Within transition-state theory with Eckart tunneling on ωB97M-V//ωB97X-D3(BJ), the gas-phase reaction Mo(CO)5 + cyclo[NHSiH2NHSiH2] → MoH(cyclo[NSiH2NHSiH2])(CO)5 (second reactant: a molecular model of a silazane ring of two Si; surface modeled: silicon nitride) (remark: not checked against measurements; a structure keeps a stray imaginary mode) is found to have a log10 of the reaction probability per collision (100 °C, high-pressure limit) of -16.1, a log10 of the reaction probability per collision (200 °C, high-pressure limit) of -13.8, a log10 of the reaction probability per collision (300 °C, high-pressure limit) of -12.3 and a log10 of the reaction probability per collision (400 °C, high-pressure limit) of -11.3.

Within PBE0-D3(BJ)/SMD//B3LYP-D4, the rupture of the Si–O linkage of Si(OH)2F-OH by the F⁻ anion with water as solvent (3 extra explicit H2O, [etchant] = 1 M, associative alternative to the lowest pathway found) (remark: this method missed its lab check) is found to have a Gibbs energy barrier at 25 °C (largest rise from the reactants or any minimum reached first) of 76.5 kJ/mol.

Within r2SCAN meta-GGA, wurtzite GaN with Hf on 12.5% of the cation sites and compensating vacancies on 4.17% of the cation sites (stress-free, one quasi-random Ga40Hf6N48 cell, single domain) (remark: not checked against measurements) is found to have a piezoelectric constant e33 of 1.37 C/m², a piezoelectric constant e31 of -0.32 C/m², a piezoelectric constant e15 of -0.23 C/m² and a piezoelectric constant e31,f of a clamped film of -0.79 C/m².

nitrogen interstitial at the Σ75 asymmetric grain boundary (3 -4 0)/(2 -11 10) in face-centered cubic copper, misorientation angle 52.2° (rank 30 among 90 sites, lowest MLIP energy first, solute density 1.04 nm⁻²) was studied in r2SCAN meta-GGA (remark: not checked against measurements), where its segregation energy from its most stable site in bulk Cu (negative if bound) equals -0.53 eV.

Al-doped polar orthorhombic Hf0.5Zr0.5O2 (Pca2₁) with Al on 6.25% of cation sites and charge-compensating vacancies on 1.56% of O sites (σ = 0, Hf15Zr15Al2O63 SQS (one configuration), homogeneous P reversal through P4_2/nmc) was studied in r2SCAN+rVV10 (remark: this method missed its lab check; the tetragonal structure is distorted; real films switch at far lower fields), where its intrinsic coercive field from the path's steepest slope (forward) equals 9.3 MV/cm and its intrinsic coercive field from the path's steepest slope (backward) equals 5.6 MV/cm.

Within optB88-vdW//rev-vdW-DF2, Br/Rh(111) adlayer system with atomic Br (1.01 nm² of surface per periodic cell) (remark: lies above a mixture of thinner and denser layers in rev-vdW-DF2) is found to have a mean formation energy per adsorbate (9.9 per nm², against Br2(g)) of -1.33 eV.

Mg_C in diamond (carbon) was studied in DD-RSH-CAM, where its distance from the Mg atom to its nearest neighbour, C (charge -2) equals 1.82 Å and its displacement of the Mg atom from the lattice site (charge -2) equals 0.01 Å.

Within LAK on r2SCAN geometries, a Zn atom (neighbours O at 1.94, 1.97, 1.98 and 2.07 Å; nearest metal Zn at 2.77 Å; 4.98 Å from the defect) at an O vacancy (charge +1; the missing O was bonded to 1 Ga and 2 Zn; nearest metals Ga at 1.9 Å, Zn at 2.1 Å, Zn at 2.5 Å, Zn at 3.2 Å and Ga at 3.3 Å) in amorphous In-Ga-Zn oxide (In:Ga:Zn = 1:1:2) (remark: a learned potential made the glass; this form is never the stable one in HSE06) is found to have a net s spin on the atom (in its PAW sphere) of 0.002 electrons, a net p spin on the atom (in its PAW sphere) of 0.002 electrons and a net d spin on the atom (in its PAW sphere) of 0.003 electrons.

Within ωB97M-V/SMD//B3LYP-D4 with no outer waters, [AgCl(OH)]- in aqueous media (linear, S = 0) is found to have an intrinsic atomic orbital charge on Ag of 0.60 e, an intrinsic atomic orbital charge on the Cl ligand of -0.79 e, an intrinsic atomic orbital charge on the hydroxide ligand of -0.82 e and an intrinsic atomic orbital charge on the most positive H of 0.364 e.

the gas-phase dissociative electron attachment e⁻ + SiF3(OEt) → SiF2(OEt)⁻ + F was studied in PBE0-D3(BJ)//ωB97X-D3(BJ) (remark: not checked against measurements), where its thermochemical threshold energy at 0 K equals 4.85 eV.

Within PBE0-D3(BJ), the gas-phase reaction InMe2Br → InMeBr + Me (remark: not checked against measurements) is found to have a bond dissociation enthalpy at 298 K of 250.1 kJ/mol and a reaction entropy at 298 K and 1 bar of 155 J/(mol K).

Within r2SCAN-D4//ωB97X-D3(BJ), the gas-phase dissociative ionization e⁻ + BMe(OH) → B(OH) + CH3⁺ + 2 e⁻ (remark: not checked against measurements) is found to have a thermochemical threshold energy at 0 K of 12.72 eV.

The reaction N-H* + N-SiH2Cl* → (N)2SiH2* + HCl (later ligand exchange; following N-H* + SiH2Cl2 → N-SiH2Cl* + HCl; the grafted Si is bonded to one NH of the surface) on β-phase Si3N4(0001) with surface group densities of 6.0 nm⁻² (NH2) and 6.0 nm⁻² (NH) (cell cross-section 1.50 nm² parallel to the surface) was studied in r2SCAN+rVV10 (remark: not checked against measurements; may be largely strain; other bonds change too), where its reaction energy (to the separated products) equals 1.93 eV, its reaction energy (to the adsorbed products, before desorption) equals 0.87 eV and its desorption energy of the gaseous product equals 1.06 eV.

A surface Ru atom (bonded to 6 Al and 4 Ru, and to Cl and Al of the adsorbate; 0.1 Å above the adsorbate-free surface's top heavy atom) beside reacted AlMeCl2 (split into CH3AlCl (on Ru) and Cl (on Al and Ru)) on clean (110)-oriented RuAl surface (adsorbed at an areal density of 1.00/nm²) was studied in RPBE ΔSCF on r2SCAN+rVV10 geometries (remark: its lab check passed, but had no case like this; its calibration, in a metal, may not carry over; other products may be lower), where its core-level Ru 3d5/2 binding energy (from the Fermi level, calibrated to one measured line) equals 278.83 eV.

Within r2SCAN+rVV10, the reaction Hf(NMe2)4 → C8H23HfN4* + H* (by C-H scission; Hf(NMe2)4 = tetrakis(dimethylamido)hafnium) at a full inhibitor layer of methoxytrimethylsilane (bound by SiMe3(OMe) → SiC4H11O* + ½ H2; 2.5 per nm²) on clean Ru(0001) surface (cell footprint 1.57 nm²) is found to have a reacting C-H distance at the transition state of 1.61 Å, a reacting H-Ru distance at the transition state of 1.89 Å and a reacting C-Ru distance at the transition state of 2.77 Å.

Within r2SCAN+rVV10//rev-vdW-DF2, BC adsorbed on Ru/Si-terminated CsCl-type RuSi(110) (remark: the same calculation in rev-vdW-DF2 missed its lab check; the surface itself rearranges) is found to have a formation energy (against BH3(g), CH4(g) and H2(g)) of 1.54 eV.